First-principles data

formula & case & theory & result \\
\hline
gaseous InMe(NMe2)2⁺ & doublet, cation of: bis(dimethylamido)(methyl)indium & ωB97X-D3(BJ) & central atom–ligand distance d(In–C) 2.093 Å; shortest center-to-ligand In-N distance 1.958 Å; largest In–N separation between centre and ligand 2.258 Å; θ_min(C–In–N) 106 deg; θ_max(C–In–N) 152 deg; N–In–N valence angle 101 deg \\
gaseous InMe(NiPr2)⁺ & singlet, cation of: (diisopropylamido)(methyl)indium & ωB97X-D3(BJ) & central atom–ligand distance d(In–C) 2.072 Å; distance between In and N 1.936 Å; C–In–N valence angle 180 deg \\
gaseous InMe2(NH3)⁺ & singlet, cation of: amminedimethylindium & ωB97X-D3(BJ) & central atom–ligand distance d(In–C) 2.094 Å; distance between In and N 2.356 Å; C–In–C valence angle 160 deg; C–In–N valence angle 100 deg \\
gaseous InEt3⁻ & doublet, anion of: triethylindium & ωB97X-D3(BJ) & central atom–ligand distance d(In–C) 2.233 Å; smallest C–In–C bond angle 105 deg; θ_max(C–In–C) 110 deg \\
gaseous InMe(O2CH)⁻ & singlet, anion of: (formato)(methyl)indium & ωB97X-D3(BJ) & central atom–ligand distance d(In–C) 2.266 Å; shortest center-to-ligand In-O distance 2.544 Å; largest In–O separation between centre and ligand 2.564 Å; θ_min(C–In–O) 88 deg; θ_max(C–In–O) 89 deg; O–In–O valence angle 52 deg \\
gaseous InMe(NiPr2)⁻ & singlet, anion of: (diisopropylamido)(methyl)indium & ωB97X-D3(BJ) & central atom–ligand distance d(In–C) 2.288 Å; distance between In and N 2.180 Å; C–In–N valence angle 95 deg \\
gaseous InMe(OH)2 & - & PBE0-D3(BJ) & interatomic distance between the central indium atom and the carbon atom of the ligand 2.122 Å; interatomic distance between the central indium atom and the oxygen atom of the ligand 1.993 Å; IAO partial charge of the central In atom 1.26 e; q(In) of the central atom from Bader analysis 1.60 e \\
gaseous InMeBr2 & name: dibromo(methyl)indium & ωB97X-D3(BJ) & distance between In and C 2.120 Å; central atom–ligand distance d(In–Br) 2.444 Å; Br–In–Br valence angle 112 deg; Br–In–C valence angle 124 deg \\
gaseous InMe(OSiMe3)⁺ & singlet, cation of: methyl(trimethylsiloxo)indium & ωB97X-D3(BJ) & central atom–ligand distance d(In–C) 2.070 Å; distance between In and O 1.894 Å; C–In–O valence angle 174 deg \\
reaction intermediate of In(CH3)3 + Al(CH3)2Cl → In(CH3)2Cl + Al(CH3)3 (ligand exchange, gas phase) & singlet, with both the old and the new bonds & ωB97X-D3(BJ) & scissile In–C bond distance 2.40 Å; Mayer bond order of the reaction's scissile In–C bond 0.43; scissile Al–Cl bond distance 2.29 Å; Mayer bond order of the reaction's scissile Al–Cl bond 0.66; In-Cl bond distance (bond that forms during the reaction) 2.55 Å; Mayer bond order of the In–Cl bond formed in the reaction 0.42 \\
gaseous [InMe2(OMe)]2 & - & PBE0-D3(BJ) & interatomic distance between the central indium atom and the carbon atom of the ligand 2.145 Å; interatomic distance between the central indium atom and the oxygen atom of the ligand 2.175 Å; IAO partial charge of the central In atom 1.08 e; q(In) of the central atom from Bader analysis 1.46 e; distance between the two central atoms 3.353 Å \\
gaseous InMe2Cl & name: chlorodimethylindium & ωB97X-D3(BJ) & central atom–ligand distance d(In–C) 2.126 Å; distance between In and Cl 2.360 Å; C–In–C valence angle 139 deg; C–In–Cl valence angle 110 deg \\
gaseous [InMe2(OH)]2 & - & PBE0-D3(BJ) & interatomic distance between the central indium atom and the carbon atom of the ligand 2.145 Å; interatomic distance between the central indium atom and the oxygen atom of the ligand 2.180 Å; IAO partial charge of the central In atom 1.10 e; q(In) of the central atom from Bader analysis 1.46 e; distance between the two central atoms 3.351 Å \\
gaseous InPhCl2 & - & PBE0-D3(BJ) & interatomic distance between the central indium atom and the carbon atom of the ligand 2.110 Å; interatomic distance between the central indium atom and the chlorine atom of the ligand 2.322 Å; IAO partial charge of the central In atom 0.98 e; q(In) of the central atom from Bader analysis 1.47 e \\
gaseous InMeI2⁻ & doublet, anion of: diiodo(methyl)indium & ωB97X-D3(BJ) & distance between In and C 2.198 Å; central atom–ligand distance d(In–I) 2.782 Å; θ_min(C–In–I) 105 deg; θ_max(C–In–I) 106 deg; I–In–I valence angle 107 deg \\
gaseous InMe2(SiCl3) & - & PBE0-D3(BJ) & interatomic distance between the central indium atom and the carbon atom of the ligand 2.150 Å; interatomic distance between the central indium atom and the silicon atom of the ligand 2.602 Å; IAO partial charge of the central In atom 0.78 e; q(In) of the central atom from Bader analysis 1.08 e \\